{"compound": "tetragonal YCu4", "space_group": "I4/mmm, no. 139", "system": "(001) face, film thickness 8.9 Å", "method": "GGA-PBEsol", "calculated E_gap [eV]": 0.0}
{"compound": "orthorhombic La2WN4", "space_group": "Fddd, no. 70", "system": "(010) face, film thickness 10.6 Å", "method": "GGA-PBEsol", "calculated E_gap [eV]": 1.2}
{"compound": "orthorhombic SrNiAl2", "space_group": "Cmcm, no. 63", "system": "(110) face, film thickness 7.7 Å", "method": "HSE06", "calculated E_gap [eV]": 0.0}
{"compound": "rhombohedral BaCu4P2", "space_group": "R-3m, no. 166", "method": "r2SCAN+SOC", "calculated E_gap [eV]": 0.0}
{"compound": "monoclinic KSn2S4", "space_group": "Cm, no. 8", "method": "TASK", "calculated E_gap [eV]": 2.8}
{"compound": "tetragonal Sc3RuAg2", "space_group": "P4/mmm, no. 123", "system": "(110) face, film thickness 6.9 Å", "method": "HSE06", "calculated E_gap [eV]": 0.0}
{"compound": "rhombohedral RuPt", "space_group": "R-3m, no. 166", "system": "(10-11) face, film thickness 9.3 Å", "method": "r2SCAN+SOC", "calculated E_gap [eV]": 0.0}
{"compound": "orthorhombic Cr2Te2BrI", "space_group": "Pmm2, no. 25", "method": "HSE06+D3(BJ)", "calculated E_gap [eV]": 0.0}
{"compound": "YMnFeGe2", "system": "(100) film, about 8 Å thick, with Cr for the outermost Mn", "method": "HSE06", "calculated E_gap [eV]": 0.0}
{"compound": "SrMgZnGa2", "space_group": "I-4m2", "system": "(100) surface, 6.5 Å film", "method": "HSE12s", "calculated E_gap [eV]": 0.0}
{"compound": "MnO2 (manganese dioxide)", "system": "(001)-oriented film, ca. 10 Å thick, outermost oxygen exchanged for sulfur", "method": "GGA-PBEsol", "calculated E_gap [eV]": 0.0}
{"compound": "Cu4Hg2Si2Te3S5", "space_group": "Pm", "method": "r2SCAN0", "calculated E_gap [eV]": 1.6}